r²SCAN on HSE06 geometries gives a pair made of Ge on a lattice site and the Si self-interstitial in Si (charge +1, spin 1/2, about Cs symmetry, nucleus: Si with 6 Si at 2.41 to 2.53 Å, part of the defect and with the most spin) (remark: this charge is never the stable one; the isotropic part lacks core polarization) an A_iso(²⁹Si) of -79.6 MHz and an anisotropic ²⁹Si hyperfine constant b (A∥ = a + 2b) of -28.4 MHz.